Simulation summary

Q: What does HSE06 ΔSCF on r2SCAN+rVV10 geometries give for a surface Ga atom (bonded to 3 N, and to N of the adsorbate; level with the adsorbate-free surface's top heavy atom; Ga-N 1.92 to 1.96 Å, Ga-adsorbate N 1.96 Å) beside intact adsorbed Sn(NMe2)4 on clean GaN(10$\bar{1}$0) (1.01 nm⁻² coverage) (remark: its lab check passed, but had no case like this)?
A: The Ga 2p3/2 binding energy shift relative to the substrate peak is 0.45 eV.

Q: What does PBEsol ΔSCF on r2SCAN+rVV10 geometries give for a surface Ga atom (bonded to 3 O, and to O of the adsorbate; 0.1 Å below the adsorbate-free surface's top heavy atom; Ga-O 1.81 to 1.87 Å, Ga-adsorbate O 1.89 Å) beside reacted HCOOH (split into CHO2 (on Ga) and H (on O)) on bare (010)-oriented β-Ga$_2$O$_3$ surface (0.73 nm⁻² coverage) (remark: its lab check passed, but had no case like this; the surface is metastable, as it has a lower form; other products may be lower)?
A: The Ga 2p3/2 binding energy shift relative to the substrate peak is 0.84 eV.

Q: What does r2SCAN ΔSCF on r2SCAN+rVV10 geometries give for a Ga atom (bonded to 3 N, and to O of the surface) of intact adsorbed Ga(NMe2)3 on amorphous InGaZnO$_4$ surface at a coverage of 6.9 OH per nm² (0.86 nm⁻² coverage) (remark: not checked against measurements; one small patch, and a learned potential made the glass; the surface is metastable, as it has a lower form; a bond of the surface opens)?
A: The core-level Ga 2p3/2 binding-energy shift (relative to Ga bonded to 3 N in gaseous Ga(NMe2)3) is -0.63 eV, the initial-state part of the Ga 2p3/2 shift (relative to Ga bonded to 3 N in gaseous Ga(NMe2)3) is 0.16 eV and the final-state (screening) part of the Ga 2p3/2 shift (relative to Ga bonded to 3 N in gaseous Ga(NMe2)3) is -0.79 eV.